First-principles data

Compound  Space group  System  Theory  Result  measured
Fe4NiGa2  R-3m  +1.5% biaxial strain in the (0001) plane  PBEsol  lattice constant a 4.066 Å; lattice constant c 17.41 Å; density 8.427 g/cm³; mean distance to the nearest neighbour 2.425 Å; shortest distance from Fe to its first shell of neighbours 2.350 Å; longest distance from Fe to its first shell of neighbours 2.914 Å  -
Mn₄FePtNi₄  P4mm  +1.6% biaxial strain parallel to (001)  PBEsol  lattice constant a 2.940 Å; lattice constant c 14.04 Å; density 9.652 g/cm³; mean distance to the nearest neighbour 2.482 Å; shortest distance from Pt to its first shell of neighbours 2.556 Å; longest distance from Pt to its first shell of neighbours 2.951 Å  -
Ru2AgCu3  Amm2  +1.5% uniaxial strain along [001]  r2SCAN  lattice constant a 4.429 Å; lattice constant b 2.497 Å; lattice constant c 14.59 Å; density 10.30 g/cm³; mean distance to the nearest neighbour 2.497 Å; shortest distance from Cu to its first shell of neighbours 2.497 Å  -
HfV₂SiC₄  P3m1  under 16 GPa  r2SCAN  lattice constant a 3.269 Å; lattice constant c 9.673 Å; density 6.614 g/cm³; mean distance to the nearest neighbour 1.903 Å; shortest distance from Si to its first shell of neighbours 1.809 Å; longest distance from Si to its first shell of neighbours 1.952 Å  -
SrB₂O₃F₂  P31m  -  HSE06  lattice constant a 4.468 Å; lattice constant c 4.639 Å; density 4.042 g/cm³; mean distance to the nearest neighbour 1.599 Å  -
ordered Mg₀.₂₅Hg₀.₇₅Te  R3m  -  r2SCAN  lattice constant a 4.640 Å; lattice constant c 45.19 Å; density 6.720 g/cm³; mean distance to the nearest neighbour 2.829 Å  -
V₂TiMoS₈  Pmm2  -  r2SCAN+D3(BJ)  lattice constant a 3.202 Å; lattice constant b 11.95 Å; lattice constant c 5.583 Å; density 3.903 g/cm³; mean distance to the nearest neighbour 2.366 Å  -
epsilon-FeSi  P213  -  HSE06  lattice constant a 4.383 Å; density 6.622 g/cm³; mean distance to the nearest neighbour 2.240 Å; shortest distance from Fe to its first shell of neighbours 2.240 Å; longest distance from Fe to its first shell of neighbours 2.687 Å  a = 4.49 Å (B20, powder, mechanically alloyed, formed alongside B2 Fe(Al,Si)), density 6.16 g/cm³ (X-ray)
Ti₃C₂N  Immm  under 9 GPa  r2SCAN  lattice constant a 3.009 Å; lattice constant b 4.250 Å; lattice constant c 9.039 Å; density 5.218 g/cm³; mean distance to the nearest neighbour 2.123 Å; shortest distance from C to its first shell of neighbours 2.122 Å  -
Cd₃ZnS₂Te₂  Pmm2  -  PBEsol  lattice constant a 4.262 Å; lattice constant b 4.312 Å; lattice constant c 12.04 Å; density 5.418 g/cm³; mean distance to the nearest neighbour 2.579 Å  -
NaLiMgZrSe₄  P2/m  uniaxial strain ε = -1% along [100]  HSE06  lattice constant a 6.645 Å; lattice constant b 3.904 Å; lattice constant c 7.064 Å; density 4.411 g/cm³; mean distance to the nearest neighbour 2.732 Å; shortest distance from Zr to its first shell of neighbours 2.670 Å  -
MgZn₅S₄Se₂  P3m1  under 2 GPa  HSE06  lattice constant a 3.886 Å; lattice constant c 19.18 Å; density 4.219 g/cm³; mean distance to the nearest neighbour 2.363 Å; shortest distance from Mg to its first shell of neighbours 2.430 Å; longest distance from Mg to its first shell of neighbours 2.469 Å  -
NbSn₂SSe₅  P3m1  under 3 GPa  r2SCAN+D3(BJ)  lattice constant a 3.651 Å; lattice constant c 17.56 Å; density 6.203 g/cm³; mean distance to the nearest neighbour 2.624 Å; shortest distance from Nb to its first shell of neighbours 2.620 Å; longest distance from Nb to its first shell of neighbours 2.622 Å  -
W₂Ru₇Co  P3m1  -  PBEsol  lattice constant a 2.706 Å; lattice constant c 21.35 Å; density 13.91 g/cm³; mean distance to the nearest neighbour 2.613 Å; shortest distance from Ru to its first shell of neighbours 2.538 Å; longest distance from Ru to its first shell of neighbours 2.733 Å  -
Mo₂Cr₂C₃  C2/m  uniaxial strain ε = -0.75% along [010]  r2SCAN  lattice constant a 10.11 Å; lattice constant b 3.001 Å; lattice constant c 5.087 Å; density 7.468 g/cm³; mean distance to the nearest neighbour 1.995 Å; shortest distance from C to its first shell of neighbours 1.947 Å  -
Ta2Mo9  C2/m  -  r2SCAN  lattice constant a 16.22 Å; lattice constant b 3.176 Å; lattice constant c 7.110 Å; density 11.51 g/cm³; mean distance to the nearest neighbour 2.729 Å; β of the conventional cell 105.1 °  -